DFT results

We ran DFT-HSE06 on AlBeB<sub>3</sub>O<sub>7</sub> (#20) and found that its net spin moment is 0.00 μB per atom.

We ran DFT-r2SCAN on Ir<sub>5</sub>Nb<sub>3</sub> (#123) and found that its net spin moment is 0.00 μB per atom.

When Pt<sub>5</sub>CoHf<sub>2</sub> (#38) is calculated with DFT-r2SCAN, the net spin moment is 0.20 μB per atom.

We ran DFT-r2SCAN on Cd2Al2O5 (Cc) and found that its net spin moment is 0.00 μB per atom.